Within r2SCAN with spin–orbit coupling, holes in the valence band of Ba2SrWO6 in No. 12 is found to have a Seebeck coefficient at 900 K (doping 1e+18 per cm³) of 850 μV/K, a Seebeck coefficient at 900 K (doping 1e+19 per cm³) of 652 μV/K, a Seebeck coefficient at 900 K (doping 1e+20 per cm³) of 454 μV/K and a Seebeck coefficient at 900 K (doping 1e+21 per cm³) of 260 μV/K. Mobile electrons in SrPtO3 in No. 63 was studied in r2SCAN with spin–orbit coupling (remark: The undoped crystal's own electrons and holes change the coefficient by 10 μV/K or more up to 10¹⁸ per cm³ at 900 K, and the second set's often at heavier doping and lower temperature too. Those values hang on the gap, and on giving electrons and holes the same relaxation time. r2SCAN usually makes a gap too narrow. HSE06 gives these bands a gap of 2.86 eV), where its Seebeck coefficient at 900 K (doping 1e+18 per cm³) equals -782 μV/K, its Seebeck coefficient at 900 K (doping 1e+19 per cm³) equals -631 μV/K, its Seebeck coefficient at 900 K (doping 1e+20 per cm³) equals -434 μV/K and its Seebeck coefficient at 900 K (doping 1e+21 per cm³) equals -239 μV/K. Mobile electrons in tetragonal Sr2MgMoO6 was studied in r2SCAN with spin–orbit coupling, where its Seebeck coefficient at 900 K (doping 1e+18 per cm³) equals -789 μV/K, its Seebeck coefficient at 900 K (doping 1e+19 per cm³) equals -591 μV/K, its Seebeck coefficient at 900 K (doping 1e+20 per cm³) equals -393 μV/K and its Seebeck coefficient at 900 K (doping 1e+21 per cm³) equals -202 μV/K. Mobile electrons in Dion–Jacobson layered perovskite CsLaNb2O7 was studied in r2SCAN with spin–orbit coupling, where its Seebeck coefficient at 900 K (doping 1e+18 per cm³) equals -632 μV/K, its Seebeck coefficient at 900 K (doping 1e+19 per cm³) equals -434 μV/K, its Seebeck coefficient at 900 K (doping 1e+20 per cm³) equals -237 μV/K and its Seebeck coefficient at 900 K (doping 1e+21 per cm³) equals -62 μV/K.